Formula; Symmetry; Case; Functional; Result; measured
tetragonal CaFe₂Si₂N; I4/mmm; -; MS2; "DOS within ~0.2 eV of E_F 0.237 states/eV per atom; DOS spin polarization near E_F 10.64 %; largest on-site spin moment 1.716 μ_B"; -
trigonal WTi₂SiC₄; P3m1; -; r2SCAN+rVV10; DOS within ~0.2 eV of E_F 0.300 states/eV per atom; -
monoclinic RuMnTe₄; P2/m; -; rVV10; "DOS within ~0.2 eV of E_F 0.666 states/eV per atom; DOS spin polarization near E_F -9.27 %; G_VRH 17.95 GPa; VRH Young's modulus 47.40 GPa; largest on-site spin moment 3.088 μ_B; ν_H 0.320"; -
orthorhombic HfIrCu; Cmcm; -0.75% (010) biaxial strain; SCAN+rVV10; DOS within ~0.2 eV of E_F 0.534 states/eV per atom; -
SrNi2Sb2; P-3m1; -; MS-B86bl; DOS within ~0.2 eV of E_F 0.583 states/eV per atom; -
rhombohedral GaB₄As₃Sb₂; R3m; -; rVV10; DOS within ~0.2 eV of E_F 0.193 states/eV per atom; -
WRuIr2; I-4m2; on the lattice of WRuNi2; revTPSS; "DOS within ~0.2 eV of E_F 0.606 states/eV per atom; ⟨v_F⟩ 5.771 10⁵ m/s"; -
rhombohedral In₄AlN₂As₃; R3m; -; PBEsol; DOS within ~0.2 eV of E_F 0.138 states/eV per atom; -
D019 Mn₃Ge; -; +2.4% (0001) biaxial strain; HISS; "DOS within ~0.2 eV of E_F 0.445 states/eV per atom; DOS spin polarization near E_F -54.52 %; largest on-site spin moment 4.449 μ_B; elastic strain energy 7.566 meV per atom; average in-plane normal stress (+ tensile, − compressive) 3.000 GPa"; unstrained Mn3Ge (D0_19, P63/mmc): ordered moment 2.4 μB (for Mn, 77 K, composition Mn3.4Ge)
hexagonal Hf₂ZnC; P6₃/mmc; -; BEEF-vdW; DOS within ~0.2 eV of E_F 0.596 states/eV per atom; -
monoclinic SrIn₄Bi₂; C2/m; -; r2SCAN; DOS within ~0.2 eV of E_F 0.487 states/eV per atom; -
rhombohedral W₂TiSi₂C₅; R3m; ε = +3% along [0001], all other strain components zero; HSE06; "DOS within ~0.2 eV of E_F 0.258 states/eV per atom; elastic strain energy 13.47 meV per atom; applied uniaxial stress (σ > 0 for tension) 12.00 GPa"; -